DFT results

polar orthorhombic (Pca21) HfO2 with Sc on 12.5% of the cation sites and W on 6.25% of the cation sites, stress-free, one quasi-random Hf26Sc4W2O64 cell, lowest unconstrained path found for polarization reversal in 32 formula units by HSE06 on r2SCAN+rVV10 geometries (remark: not checked against measurements) → switching barrier 29.2 meV per formula unit
polar orthorhombic (Pca21) HfO2 with La on 6.25% of the cation sites and compensating vacancies on 1.56% of the O sites, (001) film at -2% biaxial strain, one quasi-random Hf30La2O63 cell, uniform polarization reversal with oxygen crossing the cation planes, through Pbcm by r²SCAN (remark: not checked against measurements) → switching barrier 152.5 meV per formula unit, energy of the reversed state relative to the start, with the dopants left in place 5.5 meV per formula unit, spontaneous polarization (half the charge switched along c) 66.3 μC/cm²
Ca-doped polar orthorhombic Hf0.5Zr0.5O2 (Pca2₁) with Ca on 6.25% of cation sites and charge-compensating vacancies on 3.12% of O sites, (001) film at -2% biaxial strain, one quasi-random Hf15Zr15Ca2O62 cell, lowest unconstrained path found for polarization reversal in 32 formula units by r2SCAN+rVV10 (remark: not checked against measurements; the path passes a structure below both polar states) → switching barrier 17.3 meV per formula unit
Hf0.5Zr0.5O2:Sn (Pca2₁, Sn on 6.25% of cation sites), (111) film at -2% biaxial strain, one quasi-random Hf15Zr15Sn2O64 cell, uniform polarization reversal through the tetragonal structure by HSE06 on r2SCAN+rVV10 geometries (remark: not checked against measurements) → switching barrier 37.8 meV per formula unit
Be-doped polar orthorhombic ZrO2 (Pca2₁) with Be on 3.12% of cation sites and charge-compensating vacancies on 1.56% of O sites, (111) film at -2% biaxial strain, one quasi-random Zr31BeO63 cell, uniform polarization reversal with oxygen crossing the cation planes, through Pbcm by LDA (remark: not checked against measurements) → switching barrier 110.3 meV per formula unit, energy of the reversed state relative to the start, with the dopants left in place 4.8 meV per formula unit, spontaneous polarization (half the charge switched along c) 72.7 μC/cm²
(Ca, Ti)-codoped w-AlN with Ca on 16.7% and Ti on 16.7% of cation sites, (0001) film at -1% biaxial strain, one quasi-random Al32Ca8Ti8N48 cell, uniform polarization reversal through the layered hexagonal structure by r2SCAN+rVV10 (remark: not checked against measurements) → switching barrier 404.0 meV per formula unit, energy of the reversed state relative to the start, with the dopants left in place -5.6 meV per formula unit, spontaneous polarization (half the charge switched along c) 124.0 μC/cm²
polar orthorhombic (Pca21) ZrO2 with Al on 3.12% of the cation sites and V on 3.12% of the cation sites, stress-free, one quasi-random Zr30AlVO64 cell, uniform polarization reversal with the polar and spacer layers swapping roles by LDA (remark: not checked against measurements) → switching barrier 19.8 meV per formula unit, energy of the reversed state relative to the start, with the dopants left in place -2.1 meV per formula unit, spontaneous polarization (half the charge switched along c) 49.9 μC/cm²
(Ca, Ti)-codoped w-AlN with Ca on 8.33% and Ti on 8.33% of cation sites, (0001) film at +1% biaxial strain, one quasi-random Al40Ca4Ti4N48 cell, lowest unconstrained path found for polarization reversal in 48 formula units by GGA-PBEsol (remark: not checked against measurements) → switching barrier 66.8 meV per formula unit
Nd-doped polar orthorhombic HfO2 (Pca2₁) with Nd on 6.25% of cation sites and charge-compensating vacancies on 1.56% of O sites, (001) film at 0% biaxial strain, one quasi-random Hf30Nd2O63 cell, uniform polarization reversal with the polar and spacer layers swapping roles by GGA-PBEsol (remark: not checked against measurements) → switching barrier 48.0 meV per formula unit, energy of the reversed state relative to the start, with the dopants left in place 23.4 meV per formula unit, spontaneous polarization (half the charge switched along c) 48.2 μC/cm²
(Mg, Ge)-codoped w-AlN with Mg on 4.17% and Ge on 4.17% of cation sites, stress-free, one quasi-random Al44Mg2Ge2N48 cell, uniform polarization reversal through the layered hexagonal structure by HSE06 on r2SCAN+rVV10 geometries (remark: not checked against measurements) → switching barrier 231.9 meV per formula unit
polar orthorhombic (Pca21) ZrO2 with La on 6.25% of the cation sites and Ta on 6.25% of the cation sites, (001) film at +2% biaxial strain, one quasi-random Zr28La2Ta2O64 cell, lowest unconstrained path found for polarization reversal in 32 formula units by LDA (remark: not checked against measurements; the path passes a structure below both polar states; its saddle is one of uniform reversal) → switching barrier 18.3 meV per formula unit
wz-GaN alloyed with P at an anion fraction of 2.08%, stress-free, Ga48PN47 cell, uniform polarization reversal through the layered hexagonal structure by r2SCAN+rVV10 (remark: not checked against measurements) → switching barrier 493.3 meV per formula unit, energy of the reversed state relative to the start, with the dopants left in place 0.0 meV per formula unit, spontaneous polarization (half the charge switched along c) 133.1 μC/cm²